When the band of the O-H stretch of OH bonded to B and Hf (mixed with the O-H stretch of weakly hydrogen-bonded OH bonded to Si; one mode per cell) at the reacting site after the step B-O-H* + HfCl4 → B-O-HfCl3* + HCl (earlier: BCl3 binds at O-H and loses Cl as HCl, then H2O replaces the grafted group's Cl with OH, releasing HCl (twice)) on SiO2(101) (α-cristobalite, 4.9 single silanols/nm²) (1.6 nm² cell) is calculated with rev-vdW-DF2 (remark: such values missed their lab check in r2SCAN+rVV10; the product may have lower forms), the harmonic wavenumber is 3636 cm-1.
We ran DFT-r2SCAN on B replacing Ga in wurtzite GaN (P63mc) (charge +1, C3v symmetry, local vibrational mode: the 4th highest of 6, mostly of atoms other than the defect's B, 2-fold degenerate, in a phonon gap) (remark: its lab check passed, but had no case like this) and found that its harmonic wavenumber is 485 cm-1.
When the band of the antisymmetric C-H stretch of CH3 bonded to In (4 modes per cell) at the reacting site after the step InMe3 → InMe2* + Me* on pristine Ru(0001) (1.0 nm² cell) is calculated with r²SCAN+rVV10 (remark: such values missed their lab check in r2SCAN+rVV10; the product may have lower forms), the harmonic wavenumber (intensity-weighted mean) is 3122 cm-1, the anharmonic wavenumber (Morse estimate) is 2992 cm-1 and the harmonic wavenumber with D in place of H is 2312 cm-1.
When the band of the bend of CH bonded to two C and Mo (mixed with the bend of CH bonded to two C and two Mo; the 3rd highest in wavenumber of 6 such; 2 modes per cell) at the reacting site after the step aniline → NHPh* + H* (aniline dissociates at a bond to H) on bare Mo(110) (1.1 nm² cell) is calculated with DFT-PBEsol (remark: such values missed their lab check in r2SCAN+rVV10; the product may have lower forms), the harmonic wavenumber (intensity-weighted mean) is 1039 cm-1.
When the band of the bend of NH bonded to two Si (mixed with the rock of NH2 bonded to Si; the lower in wavenumber of 2 such; one mode per cell) at the reacting site before the step N-MoF5* + NH3 → N-MoF4(NH2)* + HF (earlier: MoF6 binds at N-H and loses F as HF; one surface proton had also moved) on β-Si3N4(0001) covered with NH2 (6.0 nm⁻²) and NH (6.0 nm⁻²) (1.5 nm² cell) is calculated with r²SCAN+rVV10 (remark: such values missed their lab check in r2SCAN+rVV10), the harmonic wavenumber is 807 cm-1.
We ran rev-vdW-DF2 on the band of the In-O stretch of OH bonded to Ga and In (mixed with the skeletal bend at OH bonded to Ga and In; skeletal bend at Mo bonded to Cl and four O; one mode per cell) at the reacting site before the step O-H* + O-MoO2Cl* → (O)2MoO2* + HCl (earlier: MoO2Cl2 binds at O-H and loses Cl as HCl) on a-InGaZnO4 with 6.9 surface OH sites per nm² (1.2 nm² cell) (remark: such values missed their lab check in r2SCAN+rVV10; one small patch, and a learned potential made the glass; less sure, as it couples to atoms that were held) and found that its harmonic wavenumber is 396 cm-1.
We ran r²SCAN+rVV10 on the band of the Ge-N stretch of N bonded to two C and Ge (the higher in wavenumber of 2 such; one mode per cell) at the reacting site after the step Hf(NEtMe)4 → Hf(NEtMe)3* + NEtMe* on bare buckled-dimer Ge(100)-p(2×2) surface (1.3 nm² cell) (remark: the product may have lower forms) and found that its harmonic wavenumber is 557 cm-1 and its harmonic wavenumber with D in place of H is 488 cm-1.
We ran r²SCAN+rVV10 on the band of the Al-N stretch of N bonded to Al and two C (one mode per cell) at the reacting site after the step Hf(NMe2)4 → Hf(NMe2)3* + NMe2* on bare (10-10) surface of AlN (0.9 nm² cell) (remark: the product may have lower forms; less sure, as it couples to atoms that were held) and found that its harmonic wavenumber is 604 cm-1.
We ran DFT-PBEsol on the band of the Hf-F stretch of F bonded to two Hf (mixed with the antisymmetric Hf-F stretch of F bonded to three Hf; the higher in wavenumber of 2 such; 9 modes per cell) on fluorinated monoclinic HfO2(-111), with 18.3 F per nm² (1.3 nm² cell) (remark: such values missed their lab check in r2SCAN+rVV10) and found that its harmonic wavenumber (intensity-weighted mean) is 532 cm-1.
We ran DFT-PBEsol on the band of the rock of GeH3 bonded to Si (mixed with the motion of the slab's own bonds; 2 modes per cell) at the reacting site after the step Ge2H6(g) → GeH3* + GeH3* (at two bonded surface atoms (bare Si and bare Ge)) on H-terminated Si(110) (apart from the reaction site) (1.3 nm² cell) (remark: the product may have lower forms) and found that its harmonic wavenumber (intensity-weighted mean) is 459 cm-1.
When the band of the antisymmetric Ti-N stretch of N bonded to Hf and five Ti (one mode per cell) at the reacting site after the step HfCl4 → HfCl3* + Cl* on bare (100) surface of TiN (1.2 nm² cell) is calculated with r²SCAN+rVV10 (remark: such values missed their lab check in r2SCAN+rVV10; the product may have lower forms), the harmonic wavenumber is 491 cm-1.
We ran rev-vdW-DF2 on the band of the W-C stretch of CH bonded to two C and W (mixed with the skeletal bend at CH bonded to two C and three W; bend of CH bonded to two C and W; the higher in wavenumber of 2 such; one mode per cell) at the reacting site after the step RuCp2 → Ru(C5H5)* + C5H5* on pristine W(110) (1.1 nm² cell) (remark: such values missed their lab check in r2SCAN+rVV10; the product may have lower forms) and found that its harmonic wavenumber is 614 cm-1.
We ran HSE06 at r²SCAN's lattice on the vacancy-B pair (V_C–B_Si) in 4H-SiC (4H polytype, charge 0, Cs symmetry, local vibrational mode: the 2nd highest of 2, mostly of atoms other than the defect's B, in a phonon gap) (remark: its lab check passed, but had no case like this) and found that its harmonic wavenumber is 711 cm-1.
When the band of the rock of CH3 bonded to C (mixed with the twist of CH2 bonded to C and Ir; twist of CH2 bonded to C and Zn; the highest in wavenumber of 3 such; 2 modes per cell) at the reacting site before the step ZnEt* → Zn* + Et* (earlier: ZnEt2 dissociates at its bond to Et) on pristine Ir(111) (1.0 nm² cell) is calculated with r²SCAN+rVV10 (remark: such values missed their lab check in r2SCAN+rVV10; noisy force constants), the harmonic wavenumber (intensity-weighted mean) is 1233 cm-1 and the harmonic wavenumber with D in place of H is 968 cm-1.
We ran PBEsol at r²SCAN's lattice on the Li-Be pair (Li_i–Be_Ga) in zincblende GaAs (F-43m) (charge 0, C3v symmetry, local vibrational mode: the 2nd highest of 4, 2-fold degenerate) (remark: may depend on the cell's size and k-points) and found that its harmonic wavenumber is 421 cm-1.
When Ag on Zn's site next to interstitial Li in wurtzite ZnO (P63mc) (charge 0, Cs symmetry, local vibrational mode: the 2nd highest of 6) is calculated with PBEsol at r²SCAN's lattice (remark: its lab check passed, but had no case like this; may lie within the host's longitudinal optical band), the harmonic wavenumber is 597 cm-1.